DFT results

Formula  Case  Theory  Remark  Energy relative to the start at s = 0.28 Å [meV per 4-atom cell]  Energy relative to the start at s = 0.5 Å [meV per 4-atom cell]  Energy relative to the start at s = 0.73 Å [meV per 4-atom cell]  Energy relative to the start at s = 1.02 Å [meV per 4-atom cell]  Energy relative to the start at s = 1.26 Å [meV per 4-atom cell]  Energy relative to the start at s = 1.53 Å [meV per 4-atom cell]
2D SiGeS2 (SnS prototype), top Si+S, bottom Ge+S  uniform polarization reversal at fixed lattice, s is the path length over all atoms  r²SCAN+rVV10  not checked against measurements; the gap closes away from the polar form, so it's sensitive to the k-mesh  186.6  558.1  733.3  440.7  521.7  776.7